{"compound": "(111) face of TiN with NH filling all positions of the missing next nitrogen layer", "system": "O atom (bonded to C, and to Ti of the surface; accepting an H bond from O) of intact adsorbed hexafluoroacetylacetone (enol), adsorbed at a surface density of 1.08 × 10¹⁴ per cm²", "method": "RPBE ΔSCF on r2SCAN+rVV10 geometries", "remark": "its lab check passed, but had no case like this; an idealized termination; a bond of the surface opens", "EB(O 1s) (EF = 0, calibrated to one experimental line) [eV]": 531.51}
{"compound": "diamond cubic Si", "space_group": "Fd-3m", "system": "C on Si's site next to Te on Si's site, charge +1, spin 1/2, about C3v symmetry", "method": "DD-PBE0 on HSE06 geometries", "remark": "sensitive to the k-mesh", "total spin population on the C atoms [electrons]": 0.51, "total spin population on the Si atoms [electrons]": 0.44, "total spin population on the Te atoms [electrons]": 0.05}